Task: estimate the r2SCAN meta-GGA result for Ti_i at the core of the undissociated screw dislocation in Si (Fd-3m, cubic) (Burgers vector 1/2⟨110⟩, line along ⟨110⟩, core structure: glide set, reconstructed with a double period, one defect per 15.4 Å of line) (remark: this method missed its lab check).
Answer: dislocation binding energy for a Fermi level 0.21 eV above the valence band maximum, positive if attractive 0.49 eV and dislocation binding energy for a Fermi level 0.57 eV above the valence band maximum, positive if attractive 0.75 eV

Q: What does HSE06 on r2SCAN geometries give for B replacing Si at an edge-type threading dislocation with an a-type Burgers vector in SiC (P6_3mc, hexagonal) (4H polytype, Burgers vector 1/3⟨11-20⟩, line along [0001], glide plane (1-100), lowest core structure found, one defect per 10.1 Å of line) (remark: the same calculation in r2SCAN missed its lab check in Si; the core shifts or is rebuilt, so it depends on the defects' spacing; may not be converged with the cell's size; a better reconstructed core would probably bind less)?
A: The dislocation binding energy of the defect with charge -1, positive if attractive is 2.39 eV and the dislocation binding energy of the defect with charge 0, positive if attractive is 3.60 eV.